First-principles data

1. β-SiC, zinc dopant on a silicon site, in the q = -2 charge state: r²SCAN + T-matrix (remark: not checked against measurements; the defect's scattering is probably a little low; a charged defect's resonance can depend on the cell's size) lowest resonant phonon-scattering frequency, sharp or broad, from the scattering phase shifts 5.5 THz
2. wurtzite InN (P63mc), Al on In's site, neutral: r²SCAN + T-matrix (remark: not checked against measurements) lowest resonant phonon-scattering frequency, sharp or broad, from the scattering phase shifts 5.0 THz
3. GaN, copper dopant on a gallium site, charge-neutral, N↑ − N↓ = 2: r²SCAN + T-matrix (remark: not checked against measurements; leaves out scattering by the defect's spin or reorientation; rough, as its electronic state depends on the k-points) lowest resonant phonon-scattering frequency, sharp or broad, from the scattering phase shifts 8.0 THz
4. alpha-Al₂O₃ (R3̄c), nickel dopant on an aluminum site, q = -1, 2 unpaired spins: PBEsol (partly with r²SCAN force constants) + T-matrix (remark: not checked against measurements; the defect's scattering is probably a little low; a charged defect's resonance can depend on the cell's size; leaves out scattering by the defect's spin or reorientation) lowest resonant phonon-scattering frequency, sharp or broad, from the scattering phase shifts 7.2 THz